crystal  symmetry  case  theory  remark  surface energy [J/m2]
(110) intermetallic NiAl4 surface  I4/mmm  5.9 Å thick  HISS  doubtful: it includes the strain energy of another functional's geometry  1.46
(010) ordered PbSe0.8Te0.2 surface  Immm  9.3 Å thick  BEEF-vdW  doubtful: it includes the strain energy of another functional's geometry  0.27
cesium sodium titanium bromide Cs2NaTiBr6  Fm-3m  (110) slab, 11.5 Å thick  DFT (LDA)  doubtful: it includes the strain energy of another functional's geometry  0.29
(101) ordered Mg2In2.5Ga0.5 surface  P4/mmm  12.8 Å thick  DFT (LDA)  doubtful: it includes the strain energy of another functional's geometry  0.72
MoNi2Zn  P4/mmm  (110) surface, 11.1 Å film  BEEF-vdW  doubtful: it includes the strain energy of another functional's geometry  2.10
Ti2Te3  C2/m  (100) surface, 6.0 Å film  DFT (PBEsol)  -  0.22
(10-10) wurtzite InN surface  -  12.3 Å thick  DFT (LDA)  doubtful: it includes the strain energy of another functional's geometry  1.45
(101) intermetallic Mg2La3Ag surface  P4/mmm  11.0 Å thick  r²SCAN+SOC  doubtful: it includes the strain energy of another functional's geometry  0.93
(10-10) intermetallic LaAg2Zn surface  R-3m  7.9 Å thick  r²SCAN+SOC  doubtful: it includes the strain energy of another functional's geometry  0.86
Cr2As  P4/nmm  (100) surface, 7.0 Å film  DFT (r2SCAN)  -  0.41
WRu3  I4/mmm  (100) surface, 9.5 Å film  AM05  doubtful: it includes the strain energy of another functional's geometry  3.59
(100) intermetallic Mg4PdAl surface  I422  16.8 Å thick  DFT (PBEsol)  -  0.99
VHf2NbC4  C2/m  (010) surface, 7.9 Å film  MACE-MPA-0 (machine-learned potential)  -  2.72
KIrF6  R-3m  (11-20) surface, 11.4 Å film  hybrid DFT (HSE06)  -  0.06
InGa3N2Sb2  R3m  (11-20) surface, 3.8 Å film  DFT (PBEsol)  -  0.16
cesium ytterbium sulfide CsYbS2  R-3m  (11-20) slab, 4.0 Å thick  DFT (PBEsol)  -  0.41
zirconium cobalt phosphide ZrCo2P2  I4/mmm  (100) slab, 7.3 Å thick  MACE-MPA-0 (machine-learned potential)  -  1.61
(110) RbCl2F surface  P4/mmm  11.2 Å thick  r²SCAN+rVV10  -  0.17
Rb2CaZn2Se4  C2/m  (010) surface, 6.2 Å film  hybrid DFT (HSE06)  -  0.52
NiGeP3  Cc  (010) surface, 5.3 Å film  r²SCAN+rVV10  -  1.16
magnesium cadmium zinc sulfide MgCd2Zn2S5  Imm2  (010) slab, 7.9 Å thick  hybrid DFT (HSE06)  -  0.45
(100) AgSrTeF surface  P4/nmm  10.7 Å thick  DFT (PBEsol)  -  0.57
Zn2In2O5  R3m  (11-20) surface, 3.4 Å film  DFT (PBEsol)  -  0.79
Ca2MgPd2  Immm  (100) surface, 10.8 Å film  DFT (LDA)  doubtful: it includes the strain energy of another functional's geometry  1.07
(10-10) intermetallic NbFe3Ga2 surface  P-3m1  7.1 Å thick  MACE-MPA-0 (machine-learned potential)  -  1.97
SrCa5O6  C2/m  (010) surface, 15.4 Å film  DFT (PBEsol)  -  1.65
sodium praseodymium oxide NaPrO2  I4_1/amd  (001) slab, 5.4 Å thick  PET-OMat-S (machine-learned potential)  -  0.55
rubidium chromium selenide RbCrSe2  R3m  (11-20) slab, 3.8 Å thick  PET-OMat-S (machine-learned potential)  -  0.18
cadmium vanadium oxide CdVO3  Pnma  (100) slab, 21.4 Å thick  BEEF-vdW  doubtful: it includes the strain energy of another functional's geometry  0.69
Y6GaAs2  P-62m  (10-10) surface, 6.8 Å film  DFT (PBEsol)  -  0.93
MnIr2Ni6  P-1  (001) surface, 10.8 Å film  DFT (PBEsol)  not the ground state  2.77
scandium niobium boride ScNb2B4  Immm  (010) slab, 5.0 Å thick  DFT (r2SCAN)  -  3.84